Simulation summary

Formula, Symmetry, Case, Functional, Remark, Substitution energy [eV]
Mo2Ir3Rh3, P-6m2, "substitutional Pt on the Ir site, 1 in 9", PET-OMat-S (machine-learned potential), -, 0.21
Ca2Nb3O8, C2/m, "Bi substituting for Nb (site 2 of 2), 1 in 6", r2SCAN, -, 4.34
cubic perovskite BaNbO3, -, "substitutional Cs on the Ba site, 1 in 8", r²SCAN+D3(BJ)-ATM+SOC, doubtful: it includes the strain energy of another functional's geometry, 2.02
SnGeSi6, Amm2, "In substituting for Ge, 1 in 4", HSE06, doubtful, 0.98
1T-NbS2, -, "substitutional Br on the S site, 1 in 18", r²SCAN+rVV10, doubtful: it includes the strain energy of another functional's geometry, -0.64
Mg5Zn3, C2/m, "Au substituting for Zn (next to 8 Mg and 4 Zn), 1 in 12", MACE-MPA-0 (machine-learned potential), -, -1.16
La2CuO4, Cmce, "F substituting for O (6-fold site), 1 in 16", SevenNet-0 (machine-learned potential), -, -0.80
Ba7Al13, P-3m1, "Ga substituting for Al (6-fold site), 1 in 26", HSE06, -, -0.27
HfSb, P213, "substitutional Zr on the Hf site, 1 in 16", PET-OMAD-S (machine-learned potential), -, -0.36
Mn2Ge, P63/mmc, "As substituting for Mn (11-fold site), 1 in 24", PBEsol, -, 1.73
VPd9Al2, P4/mmm, "Co substituting for Pd (site 1 of 4), 1 in 36", r2SCAN, -, 0.31
AgIn3Sn2S8, R3m, "Br substituting for S (next to 1 Ag, 2 In and 1 Sn), 1 in 16", HSE06, -, -0.53
SnGeSb4Te8, -, "As substituting for Te (site 1 of 4) in a sheet, 1 in 16", PET-OMat-S (machine-learned potential), -, 0.66
GdNiO3, R-3c, "substitutional Ti on the Gd site, 1 in 8", r2SCAN, doubtful: it includes the strain energy of another functional's geometry, 1.30
Ba2AlTe4, P21/m, "substitutional Br on the Te site (site 1 of 3), 1 in 16", optPBE-vdW, doubtful: it includes the strain energy of another functional's geometry, -1.05
Y2CuO4, Cmce, "substitutional Lu on the Y site, 1 in 8", r²SCAN+SOC, doubtful: it includes the strain energy of another functional's geometry, 0.16